Simulation summary

Formula & System & Functional & Remark & Lower limit of log10(uptake rate on oxidized W / uptake rate on Si3N4) at 250 °C & Lower limit of log10(uptake rate on oxidized W / uptake rate on Si3N4) at 400 °C & Lower limit of log10(uptake rate on oxidized W / uptake rate on Si3N4) at 550 °C & Upper bound of the log10 uptake-rate ratio of oxidised W to Si3N4 at 250 °C & Upper bound of the log10 uptake-rate ratio of oxidised W to Si3N4 at 400 °C & Upper bound of the log10 uptake-rate ratio of oxidised W to Si3N4 at 550 °C \\
\hline
amorphous WO3 with 4.1 OH per nm² (a model of tungsten's native oxide) versus amorphous Si3N4 with 4.3 NH2 and 4.3 NH per nm² & initial uptake of MoF6 with no inhibitor, precursor at 10 Pa & transition-state theory on rev-vdW-DF2//r2SCAN+rVV10 (no better than guessing on published processes) & this method missed its lab check on sticking probabilities; first steps on ideal surfaces, not a film's selectivity; one patch of a glass that a learned potential made; the limits are for a further step that takes 1 s or no time; the slab has a lower form; this approach missed its lab check on selectivity; uptake on oxidised W may be too high & -7.9 & -5.9 & -4.6 & 2.0 & 2.1 & 2.1 \\